Computed values

According to r²SCAN+rVV10, the reaction Ga-O-H* + SiH(NMe2)3 → Ga-O-SiH(NMe2)2* + HNMe2 (next cycle's ligand exchange; following O-H* + GaMe3 → O-GaMe2* + CH4 and then O-GaMe2* + H2O → O-GaMe(OH)* + CH4 and then O-GaMe(OH)* + H2O → O-Ga(OH)2* + CH4; the grafted Ga is bonded to one O and one OH of the surface) on hydroxylated α-cristobalite SiO2(101) (single silanols, 4.9 OH/nm²) (in-plane supercell area of 1.63 nm²) (remark: includes a rearrangement of the surface; the starting surface has a lower form) has a ΔE_ZPE for reactant adsorption before reaction of 0.04 eV. At the harmonic transition-state theory on RPBE//rev-vdW-DF2 level, HCOOH(ads) → COOH(ads) + H(ads) on acetylacetonate-covered Rh(111) (1.9 ligands/nm²) (1.57 nm² cell, acac: acetylacetonate) shows a log10 of the rate constant of the forward reaction in s⁻¹ at 200 °C of 6.2, a log10 of the rate constant of the forward reaction in s⁻¹ at 300 °C of 7.3, a log10 of the rate constant of the forward reaction in s⁻¹ at 400 °C of 8.1 and a base-10 logarithm of the per-site reverse rate constant in s⁻¹ at 300 °C and unit coverages of 1.7. According to PBEsol ΔSCF on r²SCAN+rVV10 geometries, a surface Zn atom (bonded to 3 O, and to O of the adsorbate; 0.1 Å above the adsorbate-free surface's top heavy atom) beside reacted MoO2Cl2 (split into ClMoO2 (on O and Zn) and Cl (on Zn)) on clean wurtzite ZnO(10-10) (0.75 nm⁻² coverage) (remark: its lab check passed, but had no case like this; its calibration, in a metal, may not carry over; other products may be lower) has a binding energy E_b of the zinc 2p3/2 level with respect to the vacuum level of the surface without adsorbates (calibrated to one measured line) of 1026.43 eV. At the LAK on r²SCAN geometries level, an In atom (neighbours O at 2.08, 2.15, 2.19, 2.42 and 2.61 Å; H at 1.75 Å; nearest metal Ga at 2.99 Å; 1.75 Å from the defect) at interstitial H (charge -1; as H on metal; nearest metals In at 1.7 Å, Ga at 1.8 Å, Ga at 2.5 Å, Zn at 3.1 Å and Ga at 3.4 Å) in amorphous In-Ga-Zn oxide (In:Ga:Zn = 1:2:1) (remark: such values missed their lab check, which had only other elements; a learned potential made the glass; usually not the lowest form at this charge; includes a lasting rearrangement of the glass) shows a QCC C_Q for In-115 of -409 MHz and a η (EFG) of 0.77. At the harmonic transition-state theory on rev-vdW-DF2 level, CH2NH* → CH2N* + H* on Co/Si-terminated CoSi2(110) (remark: this method missed its lab check on barriers) shows a log10 of the rate constant of the forward reaction in s⁻¹ at 200 °C of 0.8, a log10 of the rate constant of the forward reaction in s⁻¹ at 300 °C of 2.9, a log10 of the rate constant of the forward reaction in s⁻¹ at 400 °C of 4.4, a base-10 logarithm of the per-site reverse rate constant in s⁻¹ at 300 °C and unit coverages of 4.8 and a log10 of the reactive sticking coefficient at 300 °C of 0.0. At the PBEsol ΔSCF on r²SCAN+rVV10 geometries level, a Hf atom (bonded to 4 N, and to O of the surface) of intact adsorbed Hf(NEt2)4 on 0.25 ML O(hcp)/Ru(0001)-(2×2) (0.57 nm⁻² coverage) (remark: its lab check passed, but had no case like this; its calibration, in a metal, may not carry over; less sure for a transition metal in a compound) shows a binding energy of the Hf 4f7/2 photoemission line (zero at the Fermi level, calibrated using one measured line) of 14.98 eV. According to rev-vdW-DF2, an ordered monolayer of the amine C12H27N (R-NH2 → RNH2*, R = dodecyl) on pristine Ni(111) (4.81 × 10¹⁴ molecules/cm², 1 per cell) (remark: this kind of calculation missed its lab check; such tilts were far too large) has an off-normal tilt of the molecular chains of 31 degrees. At the r²SCAN+rVV10 with HSE06 band edges level, a chromium interstitial (Cr_i) in Al4Sb3As in No. 215 (ordered phase of the alloy) (remark: a lower state may be missing; a charge may not be stable; a further charge may be stable) shows a highest stable charge state of 2 e. At the PBEsol (partly with r²SCAN force constants) + T-matrix and Boltzmann transport level, a sodium substitutional on carbon (Na_C) in 4H-SiC (4H, hexagonal C site, q=+2, 1 unpaired e⁻, Na in a vacancy–interstitial-like position, 1·10²⁰ defects per cm³, free-carrier scattering neglected) (remark: the same calculation in r2SCAN missed its lab check on dopants that give free carriers; the defect's scattering is probably a little low; leaves out scattering by the defect's spin or reorientation; from a small supercell, whose images affect the defect strongly; rough, as a distortion around the defect is nearly unstable; sensitive to a small gap between the defect's levels) shows a ⟨τ_ph-def⁻¹⟩ at 2 THz (IFC perturbation only) of 2.5 ns⁻¹, a ⟨τ_ph-def⁻¹⟩ at 3 THz (IFC perturbation only) of 200 ns⁻¹, a ⟨τ_ph-def⁻¹⟩ at 4 THz (IFC perturbation only) of 120 ns⁻¹, a ⟨τ_ph-def⁻¹⟩ at 6 THz (IFC perturbation only) of 110 ns⁻¹, a ⟨τ_ph-def⁻¹⟩ at 8 THz (IFC perturbation only) of 130 ns⁻¹ and a ⟨τ_ph-def⁻¹⟩ at 12 THz (IFC perturbation only) of 140 ns⁻¹. According to r²SCAN+rVV10 on rescaled r²SCAN geometries, interstitial helium diffusion in MoN in No. 62 (remark: not checked against measurements) has a migration barrier for 3D diffusion without ZPE correction of 1.74 eV and a 3D diffusion barrier with r2SCAN zero-point correction of 1.71 eV. At the LAK on r²SCAN geometries level, an O atom (bonded to 3 In and 1 Zn at 1.98 to 2.27 Å) in amorphous indium zinc oxide with an atomic In:Zn ratio of 1:1 (quenched structure 7, no defects) (remark: such values missed their lab check; a learned potential made the glass) shows an oxygen-17 quadrupolar coupling C_Q of -2.40 MHz. At the HSE06-D3(BJ)//r²SCAN+rVV10 level, the etch step (*N)2(*NH)SiCl + H2O(g) → (*N)(*NH)SiCl(OH) + *NH (H2O breaking the Si-N back bond (to *N)) on β-Si3N4(0001) (Cl: 6.0 nm⁻², NH: 6.0 nm⁻²) (simulation cell of 1.50 nm²) (remark: not checked against measurements) shows an energy change on adsorption of the intact reactant (negative if bound) of -0.16 eV, an energy change on forming the product from the separated reactants of 0.61 eV and a net energy change from non-interacting reactants to product at the preferred site among those tested of 0.50 eV.